Simulation summary

formula  space group  functional  result
CrVO3  R3c  Boltzmann equation in r2SCAN+U  relative contribution of phonon coherences to the lattice thermal conductivity at 300 K (BTE, r2SCAN+U) 1.00 %; r2SCAN+U average phonon linewidth-to-frequency ratio at 300 K 0.7 %
MgVO2  R-3m  Boltzmann equation in r2SCAN+U  relative contribution of phonon coherences to the lattice thermal conductivity at 300 K (BTE, r2SCAN+U) 0.53 %; mean relative phonon linewidth at 300 K (BTE, r2SCAN+U) 0.62 %